Simulation summary

[DFT (r2SCAN)] CrTi4Ge3 (I4/mcm): density of states at the Fermi energy = 0.56 per eV per atom
[DFT (r2SCAN)] Ga3InPt (P21/m): density of states at the Fermi energy = 0.27 per eV per atom